Computed values

Crystal	Space group	Case	Method	Remark	ΔE relative to the P3m1 ordered structure (8% unlike pairs) [meV/atom]
trigonal Mo2SSe2Te	P3m1	P3m1 atomic arrangement with 4% mixed pairs	PBE0	doubtful: it includes the strain energy of another functional's geometry	1.287
trigonal Nb2SSe2Te	P3m1	P3m1 atomic arrangement with 19% mixed pairs	MACE-MPA-0 (machine-learned potential)	doubtful: it includes the strain energy of another functional's geometry	-0.534